* wurtzite AlN co-doped with Mg (16.7% of cation sites) and Si (16.7% of cation sites), (0001) thin film, in-plane biaxial strain -2%, one Al32Mg8Si8N48 quasirandom supercell, homogeneous ferroelectric switching along the path through the planar h-BN-like configuration: LDA (remark: the same calculation in r2SCAN+rVV10 missed its lab check; real films switch at far lower fields) intrinsic coercive field from the path's steepest slope (forward) 45.4 MV/cm, intrinsic coercive field from the path's steepest slope (backward) 45.4 MV/cm
* silicon carbide in No. 186, B_i at the 90° Si-core Shockley partial in the basal plane, 4H polytype, Burgers vector 1/3⟨1-100⟩, line along ⟨11-20⟩, glide plane (0001), core structure: glide set, with the double-period reconstruction, one defect per 12.3 Å of line: HSE06 on r2SCAN geometries (remark: not checked against measurements) transition level above the bulk valence band (+2/+1, in the bulk) 1.48 eV, transition level above the bulk valence band (+1/-1, in the bulk) 2.61 eV
* borophosphosilicate glass with three B and two P to 14 Si (modelled as Si28B6P4O75), reaction Si-O + HBr → Si-Br + H-O of one molecule with one Si-O bond, at one 1.61 Å bond picked as typical, with the attacked Si bonded to 4 O, and the leaving O to 2 Si at an angle of 150° to the bond, in the product: r2SCAN+rVV10 (remark: the glass is a bond-switching model) Bader charge of the attacked Si 3.16 e, Bader charge of the leaving O -1.45 e, Bader charge of the molecule's Br -0.68 e, Bader charge of the transferred H 0.65 e
* alpha-quartz SiO2 in P3221, Al on Si's site next to Zr on Si's site, in its lowest form at each charge: DD-r2SCAN (remark: the pair may not be bound; not checked against measurements) transition level above valence band (0/-1) 3.39 eV, pressure coefficient of the transition level's height above the valence band (0/-1) 29 meV/GPa, pressure coefficient of the transition level's depth below the conduction band (0/-1) 100 meV/GPa
* amorphous Ga-Zn-O with Ga:Zn = 5:1, O atom (bonded to 2 Ga and 1 Zn; 2.55 Å from the defect) at an O vacancy holding one H (charge +1; as H on metal; the missing O was bonded to 3 Ga and 1 Zn; nearest metals Ga at 1.7 Å, Ga at 2.1 Å, Ga at 2.3 Å, Zn at 2.8 Å and Ga at 3.5 Å): r2SCAN (remark: such values missed their lab check; a learned potential made the glass) quadrupole coupling C_Q of ¹⁷O 4.90 MHz, field-gradient asymmetry η 0.72
* ceria (cerium dioxide) in No. 225, potassium interstitial: DD-RSH-CAM (remark: a lower state may be missing; this method missed its lab check on levels) zero phonon line (hole capture at charge 0) 3.36 eV, relaxation energy (hole capture at charge 0) 1.02 eV, mean phonon energy (hole capture at charge 0) 64 meV, lower bound on the Huang Rhys factor (hole capture at charge 0) 15.8, classical barrier to nonradiative capture (hole capture at charge 0) 1.35 eV, emission peak if radiative (hole capture at charge 0) 2.34 eV
* bare Ir(111), band of the C-C stretch of CH bonded to two C and Ru (the lower in wavenumber of 2 such; one mode per cell) at the reacting site after the step RuCp2 → Ru(C5H5)* + C5H5*, 1.0 nm² cell: rev-vdW-DF2 (remark: such values missed their lab check in r2SCAN+rVV10; the product may have lower forms) harmonic wavenumber 1105 cm-1
* sublimation La2(C5H4Me)4(OiPr)2(s) → La2(C5H4Me)4(OiPr)2(g), molecular crystal, space group P21/c, Z = 2 in the primitive cell, hypothetical structure based on the Y analogue: PBE0-D4//rev-vdW-DF2 (remark: the same calculation in rev-vdW-DF2 missed its lab check on differences between like compounds) static sublimation energy (no vibrations) 151.9 kJ/mol, sublimation enthalpy at 298 K (estimated as the static energy minus 2RT) 146.9 kJ/mol, D4 dispersion part of the static sublimation energy 151.5 kJ/mol
* α-aluminum oxide, yttrium–lanthanum defect pair (Y_Al–La_Al), charge -1, spin 1/2, about C1 symmetry, nucleus: Al with 6 O at 1.78 to 2.06 Å, 4.89 Å from the atom with the most spin: PBEsol on HSE06 geometries quadrupole coupling eQVzz/h of ²⁷Al -12.9 MHz, net spin on the atom (in its Voronoi cell) 0.009 electrons
* C-type yttria, aluminum-on-yttrium substitution, charge +2, spin 1, on the Y site with 6 O at a mean 2.28 Å, about C2 symmetry, nucleus: Y with 6 O at 2.24 to 2.37 Å, 4.96 Å from the atom with the most spin, mean of 2 alike: PBEsol on HSE06 geometries net spin on the atom (in its Voronoi cell) 0.002 electrons
* clean Cu(111) surface, band of the symmetric Si-C stretch of CH3 bonded to Si (one mode per cell) at the reacting site after the step SiMe3(NMe2) → SiMe3* + NMe2*, slab model with a cell area of 0.9 nm²: r2SCAN+rVV10 (remark: not checked against measurements; the product may have lower forms) infrared intensity (per cell, field normal to the surface) 6.2 km/mol
* amorphous Ga-Zn-O with Ga:Zn = 1:5, O atom (bonded to 2 Ga and 1 Zn; 3.59 Å from the defect) at interstitial H (charge +1; as a hydroxyl; nearest metals Ga at 2.4 Å, Zn at 2.4 Å, Zn at 2.5 Å, Ga at 2.6 Å and Zn at 2.7 Å): LAK on r2SCAN geometries (remark: such values missed their lab check; a learned potential made the glass) quadrupole coupling C_Q of ¹⁷O 4.75 MHz
* amorphous In-Zn oxide (In:Zn = 1:5), O atom (bonded to 4 Zn; 3.76 Å from the defect) at interstitial H (charge -1; as a hydroxyl; nearest metals Zn at 2.4 Å, Zn at 2.4 Å, Zn at 2.4 Å, Zn at 2.6 Å and Zn at 2.7 Å): r2SCAN (remark: not checked against measurements; a learned potential made the glass; metals trap two of the electrons, and in HSE06 such forms are almost never as stable as charge +1; includes a lasting rearrangement of the glass; without the cell's charged background, about 0.2 eV higher per unit of positive charge; with the core hole its sign may differ) initial-state O 1s binding-energy shift (relative to its element's mean in the defect-free film) 0.03 eV, initial-state O 1s binding-energy shift (relative to the same atom without the defect) 0.06 eV
* a-In–Ga–Zn–O with cation ratio In:Ga:Zn = 10:1:1, O atom (bonded to 4 In; 3.64 Å from the defect) at interstitial H (charge +1; as a hydroxyl; nearest metals In at 2.8 Å, Zn at 2.8 Å, In at 2.9 Å, Ga at 3.4 Å and In at 3.7 Å): LAK on r2SCAN geometries (remark: such values missed their lab check; a learned potential made the glass; includes a lasting rearrangement of the glass) quadrupole coupling C_Q of ¹⁷O -1.43 MHz
* Ti diffusion along the coincidence interface of Ru(0001) with Ta-terminated WC-type TaN(0001), 16:13 surface unit cells, twist angle 13.9°, in-plane strain in TaN of 2.2% and 2.2%: RPBE (remark: the same calculation in r2SCAN missed its lab check; an idealized interface) segregation energy from its most stable site in bulk Ru (negative if bound) -0.20 eV
* C-type dysprosia, silver interstitial, each chemical potential set to the energy per atom of the pure element: rev-vdW-DF2 with HSE06 band edges (remark: a lower state may be missing; the guest's 4f shell is frozen; not checked against measurements) formation energy with Fermi level in mid gap 3.14 eV, most stable charge with Fermi level in mid gap 1 e
* the gas-phase dissociative ionization e⁻ + S(OH)(OtBu) → S(OH)⁺ + OtBu + 2 e⁻: r2SCAN-D4//ωB97X-D3(BJ) (remark: not checked against measurements) thermochemical threshold energy at 0 K 11.95 eV
* the gas-phase reaction Ru(Me-amd)2(CO)2 → Ru(Me-amd)(CO)2 + Me-amd, Me-amd: N,N'-dimethylacetamidinate: a collision-limit estimate on r2SCAN-D4//PBE0-D3(BJ) with Lindemann falloff (remark: not checked against measurements) log10 of an upper bound on the rate constant in s⁻¹ (300 °C, in 100 Pa of N2) -5.5
* monoclinic hafnia in No. 14, tin–carbon defect pair (Sn_Hf–C_O), at the O site with 3 Hf neighbors (average distance 2.08 Å), spin moment 1 μB in the +1 charge state and 2 μB in the 0 charge state: HISS (remark: one charge is never the lowest (negative U); the spin is unsure; one vibration describes it poorly; from an extrapolated curve; such values missed their lab check) Huang Rhys factor (charge 0, from the geometry of charge +1) 120
* gas-phase dissociative ionization e⁻ + Zr(OMe)4(SMe2) → Zr(OMe)4⁺ + Me2S + 2 e⁻: ωB97M-V//ωB97X-D3(BJ) (remark: not checked against measurements) thermochemical threshold energy at 0 K 9.38 eV
* pristine monoclinic ZrO2(-111), ligand transfer O* + SiF4 → O-SiF3* + F*, which hands F to a top Zr atom (originally bonded to 6 O), in-plane supercell area: 1.33 nm2: HSE06-D3(BJ)//r2SCAN+rVV10 (remark: not checked against measurements; the ligand ends on another atom) reaction energy (from the separated reactants to the product, at the best site found) -2.11 eV
* homogeneous gas reaction in which RhCl3 and SiH2I2 swap ligands to yield RhCl2I and SiH2ClI: ωB97X-D3(BJ) (remark: a ground state's spin is unsure) reaction entropy at 298 K and 1 bar 17.8 J/(mol K), zero-point contribution to the reaction enthalpy 0.4 kJ/mol
* a-In–Ga–Zn–O with cation ratio In:Ga:Zn = 1:3:6, O atom (bonded to 1 Ga and 3 Zn; 2.88 Å from the defect) at an O vacancy (charge +2; the missing O was bonded to 1 Ga and 3 Zn; nearest metals Zn at 2.3 Å, Zn at 2.5 Å, Zn at 2.6 Å, Ga at 2.8 Å and Zn at 3.2 Å): LAK on r2SCAN geometries (remark: such values missed their lab check; a learned potential made the glass; includes a lasting rearrangement of the glass) quadrupole coupling C_Q of ¹⁷O -1.00 MHz
* a-La2Si2O7, reaction La-O + NH3 → La-NH2 + H-O of one molecule with one La-O bond, single typical site, bond length 2.64 Å, first shell of target La: 8 O, of leaving O: 1 Si and 3 La, angles to the bond at O: 94°, 98°, 113°: PBE0-D3(BJ) on r2SCAN+rVV10 geometries (remark: the same calculation in r2SCAN+rVV10 missed its lab check on reaction energies; a learned potential made the glass; other bonds change too; the search is unsure in glasses with a metal; the attacked bond doesn't fully break) reaction energy (from the free gas and the empty glass, negative if favourable) 1.00 eV
* diamond-cubic germanium, arsenic–vacancy pair (E center) (V_Ge–As_Ge), at the measured lattice, charge -2, spin 1/2, about Cs symmetry, nucleus: Ge with 4 Ge at 2.45 to 2.49 Å, 4.32 Å from the atom with the most spin, mean of 2 alike: r2SCAN on HSE06 geometries (remark: probably depends on the cell's size; sensitive to the k-mesh; the isotropic part lacks core polarization) isotropic ⁷³Ge hyperfine coupling a -9.82 MHz, axial ⁷³Ge hyperfine coupling b (A∥ = a + 2b) -2.14 MHz
* rock-salt CaO with 1 Sr for Ca in 16 formula units, stress-free, space group Im-3m, pseudocubic axes a ≤ b ≤ c: PBEsol (remark: the same calculation in PBEsol on the r2SCAN+rVV10 structure missed its lab check) optical permittivity along a 3.86, optical permittivity along b 3.86, optical permittivity along c 3.86
* HF-modified (1.7 nm⁻²) reconstructed a-Si3N4 surface with NH2 and NH, recoil ejection of Si(NH2)2 from the surface, Si(NH2)2 launched as a whole with 13.83 eV along the outward normal, its Si having 2 bonds to surface N and lying 1.98 Å below the outermost atom, 1.16 nm² surface cell, T = 0 K, single trajectory: r2SCAN molecular dynamics (remark: a learned potential made the glass) magnetic moment within the Si(NH2)2's atomic spheres (at 8.11 fs) 0.00 μB, magnetic moment within the Si(NH2)2's atomic spheres (at 16.86 fs) 0.00 μB, magnetic moment within the Si(NH2)2's atomic spheres (at 28.86 fs) 0.00 μB, magnetic moment within the Si(NH2)2's atomic spheres (at 48.36 fs) 0.27 μB, magnetic moment within the Si(NH2)2's atomic spheres (at 78.3 fs) 0.08 μB, magnetic moment within the Si(NH2)2's atomic spheres (at 114.73 fs) 0.00 μB
* amorphous In-Ga-Zn oxide (In:Ga:Zn = 3:2:1), O atom (bonded to 1 In and 2 Ga; 3.47 Å from the defect) at interstitial H (charge -1; as a hydroxyl; nearest metals Ga at 2.5 Å, In at 2.7 Å, In at 2.9 Å, In at 2.9 Å and In at 3.0 Å): LAK on r2SCAN geometries (remark: such values missed their lab check; a learned potential made the glass; it may ionize in a larger cell; metals trap two of the electrons, and in HSE06 such forms are almost never as stable as charge +1; includes a lasting rearrangement of the glass) quadrupole coupling C_Q of ¹⁷O -4.17 MHz
* HfSiO4 in I41/amd, Ni on Hf's site, net spin 3 μB at charge -1 and 2 μB at charge -2: DD-r2SCAN + one-dimensional multiphonon theory with HSE06 coupling (remark: a real capture probably passes through an excited state; from an extrapolated curve; other routes probably dominate; such values missed their lab check badly, and real capture can be far faster) direct multiphonon capture cross-section at 300 K (hole capture at charge -2) 1.3e-21 cm²
* HfF4(-111) slab, top Hf atom (originally bonded to 6 F) carrying 1 hfac (the surface has 1 F fewer), in-plane supercell area: 1.78 nm2: r2SCAN+rVV10 Bader charge of the Hf atom 2.88 e, total Bader charge of the ligands -0.64 e, outward displacement of the Hf atom 0.05 Å, length of the Hf atom's shortest bond to the surface 2.10 Å, number of the Hf atom's remaining bonds to the surface 4
* h-BN in P63/mmc, C on B's site next to a vacancy of B, at the measured lattice, charge 0, spin 1, about Cs symmetry, nucleus: N with 1 C at 1.30 Å and 1 B at 1.45 Å, 2.77 Å from the atom with the most spin: HSE06 (remark: not fully relaxed) isotropic ¹⁴N hyperfine coupling a 37.6 MHz, axial ¹⁴N hyperfine coupling b (A∥ = a + 2b) 5.53 MHz, quadrupole coupling eQVzz/h of ¹⁴N -2.46 MHz, field-gradient asymmetry η 0.12, net spin on the atom (in its Voronoi cell) 0.217 electrons, net s spin on the atom (in its PAW sphere) 0.027 electrons
* MoS2, recoiling Mo atom, 2H polytype, bonded to 6 S, 150-atom cell at 0 K, at r2SCAN+rVV10's lattice, kicked about 3° off [-1010], 38° from pointing at a bonded neighbour, on a line that passes 1.5 Å from the S atom 1.9 Å ahead, one trajectory after a recoil of 42.8 eV: r2SCAN molecular dynamics distance of the struck atom from its site (at 69.65 fs) 2.86 Å, distance of the struck atom from its site (at 102.13 fs) 3.42 Å, distance of the struck atom from its site (at 153.04 fs) 3.68 Å, distance of the struck atom from its site (at 228.46 fs) 3.60 Å, distance of the struck atom from its site (at 340.56 fs) 3.21 Å, distance of the struck atom from its site (at 512.82 fs) 3.03 Å